Simulation summary

- silicon contacted by amorphous Ti$_{0.50}$Si$_{0.50}$ (sample 21) with B in place of Si at site 1 of plane 3 (4 neighboring Si atoms): a tunnelling model on r2SCAN (VASP, relaxed) base-10 logarithm of the contact resistivity in Ω·cm² -9.40
- S substituting for Si in atomic layer 2 of the interface between amorphous Ti$_{0.50}$Si$_{0.50}$ and Si (site 4, coordinated by 2 Ti and 4 Si, sample 6): a tunnelling model on r2SCAN (VASP, relaxed) base-10 logarithm of the contact resistivity in Ω·cm² -9.43
- silicon contacted by amorphous Ti$_{0.33}$Si$_{0.67}$ (sample 4) with In in place of Si at site 3 of plane 2 (4 neighboring Si atoms): a tunnelling model on r2SCAN (VASP, relaxed, spin orbit: False) base-10 logarithm of the contact resistivity in Ω·cm² -9.31
- Ga for Ge in plane 3 (site 5, with 2 Ge and 2 Si as neighbours) at a contact of amorphous Ti0.50(Si,Ge)0.50 on Si0.5Ge0.5, wide sample 7: a tunnelling model on HSE06 + SOC base-10 logarithm of the contact resistivity in Ω·cm² -9.22